First-principles data

According to HSE06 hybrid DFT, CsRbZnS (space group F4̄3m) has a theoretical lowest direct band-gap energy E_dir of 2.696 eV.

At the r2SCAN meta-GGA level, InAlTe₃ (space group R32) shows a near-Fermi-level density of states (DOS, window half-width ≈ 0.2 eV) of 0.089 states/eV per atom.

According to PET-OMAD-S (machine-learned potential), BaMg (space group Pm3̄m) has an atomic volume of 39.2 A^3/atom.

According to MACE-MPA-0 (machine-learned potential), Nb₃Co (space group Fm3̄m) has a min. optical phonon freq. at Γ (imag. as negative) of 172.7 cm^-1.

At the Stillinger-Weber (force field) level, Zn₇S₄TeSe₂ (space group Cm) shows an incompressibility of 86 GPa.

At the SevenNet-0 (machine-learned potential) level, BaSrCaF6 (space group Imm2) shows a Voigt–Reuss–Hill shear modulus of 24.50 GPa, an E_Hill of 64.83 GPa, a Γ-point frequency of the computational cell's topmost phonon branch of 331.1 cm^-1, an enthalpy of mixing ΔH_mix from the Immm end members Ba₂CaF₆ and Sr₂CaF₆ of 9.364 meV/atom, a Poisson's ratio from the Hill-averaged bulk and shear moduli of 0.323 and a polycrystalline P-wave velocity of 4.780 km/s.

At the PET-MAD-S 1.6 (machine-learned potential) level, platinum(II) sulfide (space group P4₂/mmc) (+1.5% shear strain between [110] and [001]) shows a min. optical phonon freq. at Γ (imag. as negative) of 106.9 cm^-1.

At the r2SCAN meta-GGA level, Rb₂MgO₂ (space group Ibam) shows a static dielectric constant of 11.7.

At the SevenNet-l3i5 (machine-learned potential) level, L12 TiPd₃ (+2% biaxial strain in the (001) plane, other dimensions held) shows a strain energy of 13.12 meV/atom and a direction-averaged in-plane stress σip (positive for tension) of 6.594 GPa.

According to revPBE0, BAl6P6As (space group R3m) has an incompressibility of 91 GPa.

According to PET-OMat-S (machine-learned potential), ScInSe2 (space group P63/mmc) (remark: without LO-TO splitting) has an ω_max(Γ) of 278 cm^-1.

According to SevenNet-0 (machine-learned potential), NaCaLuF₆ (space group P3) has a min. optical phonon freq. at Γ (imag. as negative) of 72.36 cm^-1.